- monoclinic zirconium oxide (#14), F_O–Sr_Zr center: HSE (remark: shallow levels aren't counted) most negative stable charge state -1 e
- hexagonal La2O3 (P-3m1), Hf on La's site next to Si on La's site: HSE (remark: Hf_La–Si_La(-2) has rearranged away from the named sites; the host may rearrange around Hf_La–Si_La(-2); shallow levels aren't counted) most negative stable charge state -2 e
- monoclinic HfO2 (P21/c), Al on Hf's site next to F on O's site: HSE (remark: shallow levels aren't counted) most negative stable charge state 0 e
- bixbyite In2O3 (Ia-3), C on O's site next to C on O's site: HSE (remark: a level of C_O–C_O may be missing; shallow levels aren't counted) most negative stable charge state 2 e